According to rev-vdW-DF2, C in place of one Ir atom 0.6 Å below the Si-terminated IrSi(011) surface (axes b < a < c, C relaxes off the site) has a height of C above the clean surface's top atoms of -0.22 Å, a displacement of C from the lattice site of 1.54 Å, a distance from C to the nearest Si of 1.85 Å, a distance from C to the nearest Ir of 1.92 Å, a Bader charge of C of -1.44 e and a largest displacement of a host atom of 0.44 Å.
According to rev-vdW-DF2, C_Si defect 2.8 Å beneath the Si/Ti-terminated (131) surface of C54 TiSi2 (lattice constants ordered a < b < c, carbon displaced from the site upon relaxation) has a height of C above the clean surface's top atoms of -3.23 Å, a displacement of C from the lattice site of 1.75 Å, a distance from C to the nearest Si of 1.92 Å, a distance from C to the nearest Ti of 2.36 Å, a Bader charge of C of -2.32 e and a largest displacement of a host atom of 0.30 Å.
At the rev-vdW-DF2 level, C in place of one Mo atom in the top plane of the stepped Mo(321) surface (C relaxes off the site) shows a height of C above the clean surface's top atoms of -0.67 Å, a displacement of C from the lattice site of 0.96 Å, a distance from C to the nearest Mo of 2.12 Å, a Bader charge of C of -1.24 e and a largest displacement of a host atom of 0.15 Å.
According to rev-vdW-DF2, the Ni/Si-terminated NiSi(010) slab with C substituted for one of its top-layer Si atoms (indices refer to a cell with b < a < c) has a height of C above the clean surface's top atoms of -0.51 Å, a displacement of C from the lattice site of 0.59 Å, a distance from C to the nearest Ni of 1.88 Å, a Bader charge of C of -0.64 e and a largest displacement of a host atom of 0.28 Å.